Calculated properties

DD-r²SCANH with spin-orbit coupling run on monoclinic Rb2TeSeS [Cc, #9] finished: excess of the least direct gap over the band gap by DD-r2SCANH = 0.07 eV